amorphous Si3N4 with 4.3 NH2 and 4.3 NH per nm², reaction N-H* + HfCl4 → N-HfCl3* + HCl (first ligand exchange), lateral cell area of 1.16 nm²
functional: r2SCAN+rVV10
remark: its edge-sharing tetrahedra may be unusually reactive; one patch of a glass that a learned potential made
zero-point correction to the reaction energy (from the separated reactants to the separated products): -0.10 eV

Ge-terminated Si(001)-(2×1), clean apart from the reaction site, with Ge as the top atomic layer, reaction SiH2* → SiH* + H* (decomposition of an adsorbed fragment; the group's H moves to a surface Ge atom that is two bonds from its site) bridging the two atoms of one dimer (Ge and Ge), lateral cell area of 2.36 nm²
functional: r2SCAN+rVV10
remark: the path was followed in a higher electronic state
zero-point correction to the reaction energy: -0.03 eV